Computed values

| formula | symmetry | theory | computed minimum direct energy gap [eV] |
|---|---|---|---|
| Mg4 S6 Si1 | Cc | HSE06 hybrid DFT | 3.81 |